Computed values

amorphous SiO2 with 4.1×10¹⁴ OH/cm², H2 adsorbed on a full inhibitor layer of (diethylamino)trimethylsilane (bound by SiMe3(NEt2) + H* → SiC3H9* + C4H11N; 2.8 per nm²), 1.45 nm² cell; r2SCAN+rVV10 (remark: one patch of a glass that a learned potential made; the slab has a lower form); shortest distance from the molecule's H to the surface's H 2.58 Å; net Bader charge of the adsorbed molecule 0.00 e
a-Si3N4 with 4.3 NH2/nm² and 4.3 NH/nm², H2 adsorbed on a full inhibitor layer of CF3COOH (bound by CF3COOH + NH2* → C2O2F3* + NH3; 3.4 per nm²), 1.16 nm² cell; r2SCAN+rVV10 (remark: one patch of a glass that a learned potential made; the slab has a lower form); shortest distance from the molecule's H to the surface's H 2.41 Å; net Bader charge of the adsorbed molecule 0.00 e